DFT results

orthorhombic NaCuSe (Cmme, No. 67), +2% (001) biaxial strain by AM05 -> E(ε) − E(0) 1.212 meV atom⁻¹, half-trace of the in-plane stress tensor (compression negative) 0.456 GPa
monoclinic Ni4CuAgIn6 (P2/m, No. 10), under uniaxial strain of +1.6% in the [100] direction by PET-MAD-S 1.6 (machine-learned potential) -> E(ε) − E(0) 1.641 meV atom⁻¹, uniaxial tensile stress (negative in compression) 1.775 GPa